Computed values

Calculations on a surface Cu atom (bonded to 9 Cu, and to I of the adsorbate; level with the adsorbate-free surface's top heavy atom; one of 9 alike) beside reacted SiI4 (split into ISi (on Cu) and 3 × I (on Cu)) on bare Cu(111) slab (surface coverage 1.14 nm⁻²) with r²SCAN+rVV10 (remark: other products may be lower) yield a lower end of the Cu–Cu bond-length range of 2.48 Å, a maximum bond distance r<sub>max</sub>(Cu–Cu) of 2.54 Å and a r(Cu_surf–I_ads) of 2.66 Å.